Computed values

compound; space group; system; method; remark; result
shorted BaTiO₃ FeCAP (P4mm phase, (001) orientation) with RuO₂-terminated SrRuO₃(001) on both sides; -; 25 cation planes thick, ending in BaO, cubic perovskite SrRuO3 strained to fit the film, abrupt single-domain model, planes counted from the interface that the polarization points away from; r2SCAN+rVV10; not checked against measurements; "local density of states at the Fermi energy in cation plane 7 6.4e-07 per eV per cation; local density of states at the Fermi energy in cation plane 8 1.9e-06 per eV per cation; local density of states at the Fermi energy in cation plane 9 3e-08 per eV per cation; local density of states at the Fermi energy in cation plane 10 1.1e-07 per eV per cation; local density of states at the Fermi energy in cation plane 11 2.4e-09 per eV per cation; local density of states at the Fermi energy in cation plane 12 1.5e-08 per eV per cation"
gaseous C6F12O; -; name: perfluoro(2-methyl-3-pentanone); ωB97M-V//ωB97X-D3(BJ); not checked against measurements; "E(neutral) − E(anion) with both at the neutral equilibrium geometry 0.95 eV; first VDE of the corresponding monoanion 2.37 eV"
*MoO₂F → *MoO₂ + *F over Mo(111); -; -; rev-vdW-DF2; the saddle has no imaginary mode on a rigid slab; "molybdenum-fluorine distance in the activated complex (bond being broken) 3.32 Å; transition-state net Bader charge of the adsorbate -2.08 e; change in forward activation energy on including zero-point energy -0.02 eV"
amorphous InGaZnO4 of low density (5.53 g/cm³); -; "In atom (bonded to 4 O and 1 H; to 4 O without the defect; 1.85 Å from the defect) at interstitial H (charge -1; as H on metal; nearest metals Zn at 1.7 Å, In at 1.9 Å, Ga at 3.1 Å, Ga at 3.4 Å and Zn at 3.4 Å)"; LAK on r2SCAN geometries; "such values missed their lab check, which had only other elements; a learned potential made the glass; usually not the lowest form at this charge"; QCC C_Q for In-115 133 MHz
hydroxylated α-quartz SiO₂(0001) (9.7 geminal silanols/nm²); -; ordered monolayer of the silanetriol C12H28O3Si (O-H* + R-Si(OH)3 → O-Si(OH)2R* + H2O, R = dodecyl), 4.87 molecules per nm², 1 per cell; BEEF-vdW on rev-vdW-DF2 geometries; "this kind of calculation missed its lab check; such changes were mostly too negative; the silanes aren't cross-linked; includes a rearrangement of the surface"; work function shift relative to the uncoated surface, from the vacuum potential step in the absence of band bending -1.53 eV
Mo3Al; Pm-3n; (210) surface, outer planes as cut: Al/Mo/AlMo4/Mo at depths of 0.0/0.6/1.1/1.7 Å; rev-vdW-DF2; not checked against measurements; WF 4.52 eV
a-InGaZnO (In:Ga:Zn = 4:2:3); -; "10 O atoms (those within 4 Å of the defect) at interstitial H (charge -1; as H on metal; nearest metals In at 1.8 Å, In at 2.0 Å, Ga at 2.8 Å, Zn at 3.3 Å and Zn at 3.4 Å)"; r2SCAN; "not checked against measurements; a learned potential made the glass; usually not the lowest form at this charge; includes a lasting rearrangement of the glass; without the cell's charged background, about 0.2 eV higher per unit of positive charge"; average initial-state O 1s core-level binding energy shift relative to the same atoms in the defect-free structure -0.03 eV
Li₂AgIn; F4̄3m, no. 216; -; TASK; not checked against measurements; "total Fermi surface area, summed over both spins 31.1 Å⁻²; average Fermi velocity 12.1 ×10⁵ m/s; density of states at the Fermi level 0.289 states/(eV atom)"
Ge-doped t-Hf₀.₅Zr₀.₅O₂ (P42/nmc, 6.25% Ge on cation sites); -; clamped to the polar phase's (111) plane at -1% biaxial strain, in its own lowest orientation, one quasi-random Hf15Zr15Ge2O64 cell; LDA; "the same calculation in r2SCAN+rVV10 missed its lab check; the tetragonal cell is distorted, and is tetragonal only on average"; film energy relative to the polar orthorhombic phase (Pca2_1) film -14.0 meV per formula unit
clean (100) surface of tungsten; -; one impact of a neutral 8 eV He atom, incident along the normal, on a line that passes 0.77 Å from W at the top and 1.23 Å from W 1.5 Å below the top, slab at 0 K; r2SCAN molecular dynamics; one trajectory, not a mean; "maximum depth d_max of He below the topmost host atom (negative above it) -0.92 Å; minimum projectile–W separation during the impact 1.29 Å; maximum W recoil energy in the slab 0.33 eV"
B–O bond cleavage in B(OH)₂-OSi(OH)₃ (a borosilicate glass cluster model) by H₂PO₄⁻ in aqueous solution; -; 3 further explicit waters, etchant at 1 mol/L, associative path; r2SCAN-D4/SMD//B3LYP-D4; this method missed its lab check; "ΔG(separated reactants → reactant complex) at 25 °C -15.1 kJ mol⁻¹; free energy of the B–O bond-forming transition state TS1 relative to the isolated reactants at 25 °C 12.9 kJ mol⁻¹; Gibbs energy change from the separated reactants to the first intermediate (adduct) at 25 °C 2.0 kJ mol⁻¹; Gibbs energy ΔG of the 2nd intermediate (addition complex) relative to the infinitely separated reactants at 25 °C 26.1 kJ mol⁻¹; relative Gibbs energy of the post-reaction complex (25 °C, separated reactants as zero) -3.6 kJ mol⁻¹"
amorphous HfO2 with 6.7 OH per nm²; -; "reaction MoO2Cl2 → MoO2Cl* + Cl* at a full inhibitor layer of acetylacetone (enol) (bound by Hacac + OH* → C5H7O2* + H2O; 3.3 per nm²), 1.19 nm² cell, gas at 10 Pa"; transition-state theory on HSE06-D3(BJ)//r2SCAN+rVV10; "not checked against measurements; a surface atom is drawn up, over an unknown barrier; from a constrained structure, not a true saddle; one patch of a glass that a learned potential made; the product can fall back, so it assumes a further step that takes 1 s; the top may be a constrained point on the way into the layer; with estimated vibrations"; "lg(r_net / s⁻¹) per site, competing pathways excluded, T = 250 °C -9.2; lg(r_net / s⁻¹) per site, competing pathways excluded, T = 400 °C -10.3; lg(r_net / s⁻¹) per site, competing pathways excluded, T = 550 °C -10.9"
reaction of adsorbed SiBr with adsorbed H to give adsorbed HBr and adsorbed Si on the Si-terminated (101̄2) surface of NbSi₂; -; -; harmonic transition-state theory on RPBE//rev-vdW-DF2; the saddle has no imaginary mode on a rigid slab; "lg(k_f/s⁻¹) at 200 °C, site-normalised, unit coverages -6.0; lg(k_f/s⁻¹) at 300 °C, site-normalised, unit coverages -2.7; lg(k_f/s⁻¹) at 400 °C, site-normalised, unit coverages -0.4; log10(k_rev/s⁻¹) at 300 °C, per site at unit coverages 8.8"
an intermediate of the gas-phase oxidative addition Cu(hfac) + Si2H6 → Cu(SiH3)2(hfac); -; "singlet, with both the old and the new bonds; hfac: hexafluoroacetylacetonate"; PW6B95-D3(BJ)//ωB97X-D3(BJ); not checked against measurements; enthalpy change from the free reactants at 298 K -98.3 kJ mol⁻¹
wet-etch reaction in which HCl in water breaks the Si-Si bond of silicon modeled as a SiH₂(SiH₃)-SiH₃ cluster; -; 3 further explicit waters, etchant at 1 mol/L, its parts already together, direct path with no adduct; DLPNO-CCSD(T)/CBS//B3LYP-D4 plus ωB97M-V/SMD solvation; "this method missed its lab check; the change with temperature is unreliable"; log₁₀(k_TST/s⁻¹) per bond (80 °C, [preassociated etchant] = 1 M) -8.1
Ru(C₂H₅)Cl(CO)₃* + H* → RuCl(CO)₃* + C₂H₆* on Ru(0001); -; -; r2SCAN+rVV10//rev-vdW-DF2; "the same calculation in rev-vdW-DF2 missed its lab check; a ligand is bound by another atom than usual"; E_TS − E_IS, with the reactants adsorbed separately as the initial state 1.25 eV
e + Ir(CO)₃ → CO + Ir(CO)₂+ + 2e (dissociative ionization, gas phase); -; -; B2GP-PLYP-D3(BJ)//ωB97X-D3(BJ); "not checked against measurements; a ground state's spin is unsure"; 0 K thermochemical limit for the reaction 10.04 eV
[Ni(H₂O)₆]²⁺ + C₄H₄O₆²⁻ = [Ni(C₄H₄O₆)(H₂O)₅] + H₂O (aqueous); -; ligand, in any protonation state: L-tartrate; r2SCAN-D4/SMD//B3LYP-D4 with 12 explicit outer waters; "the same calculation in ωB97M-V/SMD missed its lab check; the method's mean absolute error on like measurements is 1.9 log units"; log K for binding at 25 °C 7.5
zinc-blende AlP; F4̄3m, no. 216; N_P defect, neutral, 1e20 defects/cm³, 300 K, relaxation-time approximation; r2SCAN + T-matrix and Boltzmann transport; this method missed its lab check; "frequency up to which the spectral thermal conductivity integrates to 50% of κ_lat 2.5 THz; phonon MFP at 50% thermal conductivity accumulation 370 nm"
[Al(OH)₂(H₂O)₃]⁺ cation in water; -; trigonal bipyramidal, singlet; ωB97M-V/SMD//B3LYP-D4 with 12 explicit outer waters; -; mean IAO-derived total charge carried by the outer-shell waters 0.33 e
the gas-phase reaction Ru(C6H6)(chd) → Ru(chd) + C6H6; -; chd: 1,3-cyclohexadiene; ωB97M(2)//PBE0-D3(BJ); "not checked against measurements; far from the other functionals"; enthalpy of bond dissociation at 298 K 354.4 kJ mol⁻¹
gas-phase dissociative ionization e⁻ + GaMe(NCO) → Ga(NCO)⁺ + CH3 + 2 e⁻; -; -; CCSD(T)//ωB97X-D3(BJ); not checked against measurements; 0 K thermochemical limit for the reaction 10.76 eV
Si DB (back bonds: 2 Ge, 1 O) near the HfO₂/SiO₂/Si₀.₇₅Ge₀.₂₅(001) interface (Si₀.₇₅Ge₀.₂₅ pseudomorphic to Si); -; 0.4 Å into the Si0.75Ge0.25 from interface 4, the lower (001) face of Si0.75Ge0.25 against SiO2, total charge -1, reaction: Si-H + H in a bond of the channel → bare Si + H2; HSE06; "one path at one site in one model; the bonds that change differ from those named; this method missed its lab check"; forward reaction barrier 1.52 eV
gaseous Sn(OH)4; -; name: tetrahydroxotin; ωB97M-V//ωB97X-D3(BJ); not checked against measurements; "vertical IE 11.70 eV; adiabatic ionization energy (AIE) 10.65 eV; E(neutral) − E(anion) with both at the neutral equilibrium geometry 0.14 eV; adiabatic electron affinity (AEA) 1.05 eV; first VDE of the corresponding monoanion 2.77 eV"
Mn-decorated Σ11 (113)[11̄0] STGB of FCC Ir; -; substituting for Ir, 8.16 solute atoms per nm²; LDA + Landauer transport; "the same calculation in r2SCAN missed its lab check on pure metals' clean boundaries; what a magnetic solute adds depends strongly on the functional; may not be converged"; "ΔRA relative to the clean boundary 0.204 fΩ m²; RA product 0.480 fΩ m²; average electron reflection coefficient 49.7 %; Landauer–Büttiker conductance per unit area 1.035 ×10¹⁵ S/m²"
the aqueous reaction HF + H14OSi9 (SMILES O[Si]12[SiH2][SiH]3[SiH2][SiH]([SiH2][SiH]1[SiH2]3)[SiH2]2) → H15FOSi9 (SMILES O[Si]1(F)[SiH2][SiH]2[SiH2][SiH2][SiH2][SiH]([SiH2]2)[SiH2]1); -; undissociated molecules at 1 mol/L in pure water, no explicit solvent; PBE0-D3(BJ)/SMD//B3LYP-D4; "checked against only a few measurements; the continuum hydrates HF too weakly"; change in Gibbs energy on reaction at 25 °C -84.9 kJ mol⁻¹
Σ31 (7-32)[11-2] symmetric tilt grain boundary in CsCl-type RhAl; -; -; LAK + Landauer transport; the same calculation in r2SCAN missed its lab check on pure metals' clean boundaries; "RA product 3.97 fΩ m²; average electron reflection coefficient 62.6 %; Landauer–Büttiker conductance per unit area 0.1578 ×10¹⁵ S/m²"
PdSi; Pnma, no. 62; V_Pd defect; RPBE; the same calculation in r2SCAN missed its lab check on diffusion in compounds; "migration energy along the b axis 1.39 eV; total diffusion barrier along the b axis including defect formation, at stoichiometry and 300 °C 2.14 eV"
3C-SiC; F4̄3m, no. 216; Naᵢ defect, charge +1, no free-carrier scattering, 1e20 defects/cm³; PBEsol (partly with r2SCAN force constants) + T-matrix and Boltzmann transport; "the same calculation in r2SCAN missed its lab check on dopants that give free carriers; the defect's scattering is probably a little low; may not be converged in the phonon mesh"; "lattice thermal conductivity suppression (1 − κ_L/κ_L,0) at 300 K 47 %; 1/κ_defective − 1/κ_pristine at 300 K 1.9 m K/kW"
a-InGaZnO (In:Ga:Zn = 5:1:6); -; "O atom (bonded to 1 In, 2 Ga and 1 Zn; 2.88 Å from the defect) at an O vacancy holding one H (charge -1; as H on metal; the missing O was bonded to 1 In, 1 Ga and 1 Zn; nearest metals Ga at 1.8 Å, Zn at 2.1 Å, In at 2.7 Å, In at 3.0 Å and Zn at 3.0 Å)"; r2SCAN; "not checked against measurements; a learned potential made the glass; it may ionize in a larger cell; metals trap two of the electrons, and in HSE06 such forms are almost never as stable as charge +1; includes a lasting rearrangement of the glass; without the cell's charged background, about 0.2 eV higher per unit of positive charge; with the core hole its sign may differ"; "initial-state oxygen 1s core-electron binding energy minus its mean value in the film without defects 0.97 eV; initial-state O 1s core-level shift (CLS) from the same atom's binding energy in the pristine structure 0.17 eV"
the transition state for diffusion of C into the Al/Ni-terminated NiAl(110) surface; -; 1.4 C atoms/nm², between its most stable site up to 2.15 Å deep and that 2.15 to 4.3 Å deep; rev-vdW-DF2; a whole plane shifted sideways, so it may depend on the slab's size; "vibrational wavenumber of C in the frozen host (lower of two modes normal to the path) 633 cm⁻¹; ν_⊥(C) (higher of two modes perpendicular to the path, fixed host) 648 cm⁻¹"
antiparallel bilayer of Bi2Se3 on InSe in AbbA BaCbA stacking; -; sites lettered from the bottom, anions in capitals, strained to a common lattice; r2SCAN+rVV10; not checked against measurements; "energy of the top of the valence band measured from the vacuum level on the upper side, at 0.12 of the distance from Γ to K -5.854 eV; fraction of the VBM probability density in layer 1 from the bottom 57 %; fraction of the VBM probability density in layer 2 from the bottom 43 %; CBM energy at the Γ point referenced to the top-surface vacuum level -4.791 eV; wavefunction weight on layer 1 from the bottom at the conduction band edge E_c 8 %; wavefunction weight on layer 2 from the bottom at the conduction band edge E_c 92 %"